Computed values

YB<sub>6</sub> (Pm-3m) | vdW-DF3-opt2 | DOS within ~0.4 eV of E<sub>F</sub>: 0.123 states/eV per atom
MnNiSeS3 (Cm) | rev-vdW-DF2 | magnetic moment: 0.39 Bohr magnetons per atom
SrNiGe3 (I4mm) | rev-vdW-DF2 (remark: doubtful: it includes the strain energy of another functional's geometry) | enthalpy of formation: -0.52 eV per atom
HfTiInN (P-3m1) | r2SCAN | unit-cell parameter a: 3.163 angstrom | unit-cell edge length c: 14.39 angstrom
Ir<sub>3</sub>Co (Imm2) | PBEsol | DOS within ~0.4 eV of E<sub>F</sub>: 1.136 states/eV per atom | electron spin polarization in an energy window around E<sub>F</sub>: -0.43 % | largest atomic spin magnetic moment: 1.777 Bohr magnetons
CdCo<sub>2</sub>F<sub>6</sub> (P-31m) | HSEsol | magnetic moment: 0.67 Bohr magnetons per atom
YScCSe (R3m), (11-20) surface, 3.6 Å thick layer | HSE06 | mean distance to the closest neighbouring atom: 2.270 angstrom | film thickness t from the outermost nuclear positions: 2.894 angstrom | shortest interatomic contact: 2.094 angstrom
AgCu<sub>2</sub>AuSn<sub>2</sub> (Cmcm) | HSE06 (remark: doubtful: it includes the strain energy of another functional's geometry) | enthalpy of formation: -0.02 eV per atom
Hf<sub>2</sub>ZrTiSe<sub>8</sub> (P3m1) | rev-vdW-DF2 | theoretical highest occupied to lowest unoccupied eigenvalue gap: 0.000 eV
Ti<sub>2</sub>Pt (I4/mmm) | PBEsol | K<sub>0</sub>: 177 GPa
Mg<sub>3</sub>Y<sub>2</sub>Sc (P4/mmm), (110) surface, 7.8 Å thick layer | PBEsol | E<sub>surf</sub>: 1.07 J/m2
K<sub>4</sub>Pt<sub>2</sub>Te<sub>3</sub>Se (Cm) | MS-PBEl (remark: doubtful) | effective mass of electrons: 0.43 m0
Sc<sub>6</sub>MoAs<sub>2</sub> (P-62m), lutetium substituting for scandium (Lu<sub>Sc</sub>) (12-fold site), sublattice concentration 1/18 | r2SCAN+rVV10 | DOS within ~0.4 eV of E<sub>F</sub>: 0.657 states/eV per atom
RhCo3 (Pm-3m), Au substituting for Rh, 1 in 8 | r2SCAN (remark: doubtful) | M<sub>tot</sub> per cell: 54.24 Bohr magnetons
Hf<sub>3</sub>Zr<sub>2</sub>TiN<sub>6</sub> (P-3m1), sulfur substituting for nitrogen (S<sub>N</sub>) (site 2 of 3), sublattice concentration 1/24 | SevenNet-l3i5 (machine-learned potential) | substitution energy E<sub>sub</sub>: 1.90 eV
LaRhSb2 (P4/nmm) | rev-vdW-DF2 (remark: doubtful: it includes the strain energy of another functional's geometry) | enthalpy of formation: -0.76 eV per atom
LiCrBr<sub>4</sub> (P2/m), nanosheet, 3L | PBEsol+SOC | magnetic moment: 0.50 Bohr magnetons per atom
Ta<sub>3</sub>WC<sub>3</sub> (R3m), neutral native tungsten interstitial (W<sub>i</sub>), 28 atoms per supercell | PBEsol | DOS within ~0.4 eV of E<sub>F</sub>: 0.388 states/eV per atom
Ti<sub>4</sub>C<sub>3</sub>O (R-3m) | MS0 | DOS within ~0.2 eV of E<sub>F</sub>: 0.391 states/eV per atom
Tc2P3, (100) film, about 10 Å thick, with Sb for the outermost P | LDA | DOS within ~0.2 eV of E<sub>F</sub>: 0.538 states/eV per atom
Ga<sub>7</sub>P<sub>3</sub>As<sub>4</sub> (Imm2) | r2SCAN | unit-cell parameter a: 3.944 angstrom | lattice parameter b: 3.944 angstrom | unit-cell edge length c: 38.98 angstrom
double perovskite MgLa<sub>2</sub>GeO<sub>6</sub>, rhenium substituting for germanium (Re<sub>Ge</sub>), sublattice concentration 1/4 | HSE06 (remark: doubtful: two programs disagree under PBEsol) | largest atomic spin magnetic moment: 1.671 Bohr magnetons
Na<sub>2</sub>CdSiSe<sub>3</sub>S (Cm) | r2SCAN+D3(BJ) (remark: doubtful: it includes the strain energy of another functional's geometry) | enthalpy of formation: -0.98 eV per atom
CuRhF<sub>6</sub> (R-3), neutral hydrogen interstitial (H<sub>i</sub>), 32 atoms per supercell | r2SCAN | M<sub>tot</sub> per cell: 6.999 Bohr magnetons | largest atomic spin magnetic moment: 0.928 Bohr magnetons